Calculated properties

| crystal | space group | case | theory | remark | defect formation energy [eV] |
|---|---|---|---|---|---|
| WNbS₄ | P6̄m2 | neutral tungsten on the niobium site (W_Nb), 24-atom host supercell, chemical potentials taken from the elemental phases | PBE+D3(BJ) | - | 0.5 |
| NiCoSi₄ | R3̄m | neutral cobalt on the nickel site (Co_Ni), 24-atom host supercell, chemical potentials taken from the elemental phases | MACE-MPA-0 (machine-learned potential) | - | -0.4 |
| Al₂CO | P6̄m2 | neutral missing aluminum atom (v_Al) (next to 3 C and 2 O), 32-atom host supercell, chemical potentials taken from the elemental phases | SevenNet-0 (machine-learned potential) | - | 4.7 |
| ZnBe₃O₄ | I4̄2m | neutral zinc on the beryllium site (Zn_Be) (site 2 of 2), (001) biaxial strain ε = +0.5%, 32-atom cell, relative to the pure elements | BLYP+D3(BJ) | doubtful: the cell isn't fully relaxed | 2.7 |
| Al₂Ga₂SiO₈ | C2/m | neutral missing oxygen atom (v_O) (next to 2 Al and 1 Si), 26-atom host supercell, chemical potentials taken from the elemental phases | GGA-PBE | doubtful: it includes the strain energy of another functional's geometry | 6.3 |
| CoVSi | F4̄3m | neutral vanadium on the silicon site, 24-atom host supercell, chemical potentials taken from the elemental phases | r²SCAN | doubtful: it includes the strain energy of another functional's geometry | 3.7 |
| SnO | - | neutral missing oxygen atom (v_O) in a sheet, O-rich case, periodic cell with 36 atoms | r²SCAN | doubtful: it includes the strain energy of another functional's geometry | 4.6 |
| In6Se5S | Cm | neutral Se vacancy (site 3 of 5), 36-atom cell, from the pure elements | PBE+D3(BJ) | - | 2.2 |
| Zn₅MgO₆ | P31m | neutral missing zinc atom (v_Zn) (site 1 of 2), 36-atom host supercell, chemical potentials taken from the elemental phases | GGA-PBE | - | 5.4 |
| ordered Ge₀.₂₅Si₀.₇₅ | R3m | neutral fluorine interstitial (Fᵢ), Si-rich case, periodic cell with 32 atoms | BLYP | doubtful: it includes the strain energy of another functional's geometry | -1.1 |
| Cu₆As₂P₃Br₃ | R3 | neutral missing arsenic atom (v_As) (site 1 of 2), 28-atom host supercell, chemical potentials taken from the elemental phases | MACE-MPA-0 (machine-learned potential) | - | -0.3 |
| Zn₂MgTe₃ | Imm2 | neutral missing magnesium atom (v_Mg), 30-atom host supercell, chemical potentials taken from the elemental phases | LDA | doubtful: it includes the strain energy of another functional's geometry | 3.6 |
| PtSnSe₄ | P3̄m1 | neutral tin on the selenium site (Sn_Se) (next to 3 Pt), 24-atom host supercell, chemical potentials taken from the elemental phases | LDA | doubtful: it includes the strain energy of another functional's geometry | 0.5 |
| WTi₃Si₈ | C2 | neutral tungsten on the titanium site (W_Ti) (site 2 of 2), 36-atom host supercell, chemical potentials taken from the elemental phases | r²SCAN+D3(BJ) | doubtful: it includes the strain energy of another functional's geometry | 2.2 |
| chalcopyrite MgSiAs2 | I-42d | neutral Mg-on-Si antisite, 32-atom cell, from the pure elements | MACE-MPA-0 (machine-learned potential) | - | 0.5 |
| TaN | P3̄m1 | neutral hydrogen interstitial (Hᵢ), N-rich case, periodic cell with 36 atoms | PET-OMAD-S (machine-learned potential) | - | 1.3 |
| SnZrGe2Si2N8 | Pm | neutral Zr-on-Si antisite (site 2 of 2), 28-atom cell, from the pure elements | AM05 | doubtful: it includes the strain energy of another functional's geometry | 0.1 |
| GaInSeTe | P6̄m2 | neutral gallium on the indium site (Ga_In), 32-atom host supercell, chemical potentials taken from the elemental phases | PBE+D3(BJ) | - | -0.2 |
| GeC7 | P-43m | neutral C vacancy (next to 3 C and 1 Ge), 64-atom cell, Ge-rich | r²SCAN | doubtful | 0.5 |
| MoZrS₄ | Pmma | neutral missing zirconium atom (v_Zr), 24-atom host supercell, chemical potentials taken from the elemental phases | LDA | - | 6.9 |
| LiInO | P4/mmm | neutral native indium interstitial (Inᵢ), 24-atom host supercell, chemical potentials taken from the elemental phases | GGA-PBEsol | - | 0.0 |
| 1T-TiSe₂ | - | neutral copper interstitial (Cuᵢ), 27-atom host supercell, chemical potentials taken from the elemental phases | PET-MAD-S 1.6 (machine-learned potential) | doubtful: it includes the strain energy of another functional's geometry | 0.2 |
| Pd₆GeSi₂ | P31m | neutral missing palladium atom (v_Pd) (4-fold site), 27-atom host supercell, chemical potentials taken from the elemental phases | PET-MAD-S 1.6 (machine-learned potential) | - | 1.3 |
| SnSi6Ge7 | Cm | neutral Ge vacancy (site 7 of 7), 42-atom cell, from the pure elements | PET-OMat-S (machine-learned potential) | - | 2.8 |
| ordered GaP₀.₅As₀.₅ | F4̄3m | neutral phosphorus on the gallium site (P_Ga) (next to 4 P), 32-atom host supercell, chemical potentials taken from the elemental phases | GGA-PBE | doubtful: it includes the strain energy of another functional's geometry | 2.7 |
| In2Al3P5 | Cm | neutral In-on-Al antisite (site 1 of 2), 30-atom cell, from the pure elements | GGA-PBEsol | - | 0.8 |
| Li2TiF6 | P42/mnm | neutral F vacancy (site 1 of 2), 36-atom cell, from the pure elements | GGA-PBE | - | 4.8 |
| AlLi | I4₁/amd | neutral missing aluminum atom (v_Al), -0.75% biaxial (001) strain, 32-atom supercell, Al-rich conditions | r²SCAN | doubtful: it includes the strain energy of another functional's geometry | 0.9 |
| t-Se | - | neutral nitrogen interstitial (Nᵢ), 27-atom host supercell, chemical potentials taken from the elemental phases | PET-OMat-S (machine-learned potential) | doubtful: it includes the strain energy of another functional's geometry | 3.0 |
| gamma-MgH2 | Pbcn | neutral Li interstitial, 24-atom cell, H-rich | GGA-PBE | - | 1.3 |
| CuBi | P6₃/mmc | neutral bismuth on the copper site (Bi_Cu), Bi-rich case, periodic cell with 32 atoms | GGA-PBEsol | doubtful: it includes the strain energy of another functional's geometry | 1.5 |
| TaLi₂PO₆ | R3 | neutral missing oxygen atom (v_O) (next to 1 P), 40-atom host supercell, chemical potentials taken from the elemental phases | SevenNet-0+D3(BJ) (machine-learned potential) | - | 5.4 |